{"formula": "Au1 I1 Rb2", "sg": "Cmcm", "xc": "r2SCAN", "mean atomic volume [A^3/atom]": 43.5}